Simulation summary

Sn2SSe in R-3m by AM05 -> volume per atom 26 Å³ per atom
O4 Pt1 Ru1 in Cmmm by HSEsol (remark: doubtful: the cells may be in different spin or electronic states, so their differences needn't come from the stated change) -> N(E) within ~0.4 eV of EF 0.262 states/eV per atom
C6 Si5 Sn1 in P-4m2 by LDA -> volume per atom 11 Å³ per atom
Al3 As1 P1 Sb1 in C2221 by PET-OMAD-S (machine-learned potential) -> formation energy -0.3 eV/atom
In1 S1 Sb3 Te5 in Cm by r²SCAN+D3(BJ) (remark: doubtful) -> hole eff. mass (directional harmonic avg.) 0.366 m_e
α-AlF3 by PBEsol -> arithmetic mean of the Voigt and Reuss shear moduli 62.45 GPa, Young's modulus (Voigt–Reuss–Hill average) 123.4 GPa, elastic stiffness constant C11 109.8 GPa, elastic stiffness constant C12 -41.81 GPa, elastic stiffness constant C13 28.61 GPa, elastic stiffness constant C33 169.0 GPa
Hf2ZrZn3Al6 in C2/m by HSE06 -> formation energy -0.5 eV/atom
CuLu3Sb2Te2 in P-4m2 by HSE06 -> calculated energy band gap 1.8 eV